With r2SCAN, we obtain for the (10-1) surface of LiCo3O6 (space group C2/m) an O adsorption energy (r2SCAN) of 2.631 eV, a ΔE_OOH* (r2SCAN) of 3.93 eV and a ΔE(O*) − ΔE(OOH*) computed with r2SCAN of -1.30 eV.
Calculations on a (101)-oriented TaGa surface (space group P4/mmm) (slab: large) with r2SCAN yield an O adsorption energy (r2SCAN) of -1.57 eV.
Calculations on a (110)-oriented Fe7Ni surface (space group Im-3m) with r2SCAN yield an O adsorption energy (r2SCAN) of -1.202 eV.
With r2SCAN, we obtain for a (01-11)-oriented TiTaN surface (space group P3m1) an O adsorption energy (r2SCAN) of -3.524 eV.
With r2SCAN, we obtain for a (111)-oriented Rh3PtH surface (space group Pm-3m) an O adsorption energy (r2SCAN) of 0.49 eV, a ΔE_CO* (r2SCAN) of -2.06 eV and a ΔE(O*) − ΔE(CO*) computed with r2SCAN of 2.547 eV.
With r2SCAN, we obtain for a (001)-oriented Pd7In5 surface (space group C2/m) an O adsorption energy (r2SCAN) of 1.054 eV, a ΔE_OOH* (r2SCAN) of 3.53 eV and a ΔE(O*) − ΔE(OOH*) computed with r2SCAN of -2.48 eV.
With r2SCAN, we obtain for a (100)-oriented Ta6AlSb surface (space group Pm-3) (slab: large) an O adsorption energy (r2SCAN) of -3.228 eV.
With r2SCAN, we obtain for a (001)-oriented Sr2CuFeO3S surface (space group P4/nmm) an O adsorption energy (r2SCAN) of 2.65 eV, a ΔE_OOH* (r2SCAN) of 3.59 eV and a ΔE(O*) − ΔE(OOH*) computed with r2SCAN of -0.94 eV.
With r2SCAN, we obtain for a (100)-oriented BiPtSe surface (space group P213) an O adsorption energy (r2SCAN) of 1.699 eV, a ΔE_OOH* (r2SCAN) of 3.76 eV and a ΔE(O*) − ΔE(OOH*) computed with r2SCAN of -2.06 eV.
With r2SCAN, we obtain for a (0001)-oriented Ca3PdPt8 surface (space group R3m) an O adsorption energy (r2SCAN) of 0.12 eV, a ΔE_OH* (r2SCAN) of -0.89 eV and a ΔE(O*) − ΔE(OH*) computed with r2SCAN of 1.01 eV.
With r2SCAN, we obtain for a (110)-oriented A-site-ordered perovskite YCu3Fe4O12 surface an O adsorption energy (r2SCAN) of 2.74 eV, a ΔE_OOH* (r2SCAN) of 3.26 eV and a ΔE(O*) − ΔE(OOH*) computed with r2SCAN of -0.52 eV.
With r2SCAN, we obtain for a (210)-oriented VNiGe surface (space group Pnma) an O adsorption energy (r2SCAN) of -0.84 eV, a C adsorption energy (r2SCAN) of 2.29 eV and a r2SCAN adsorption energy of C relative to that of O of 3.122 eV.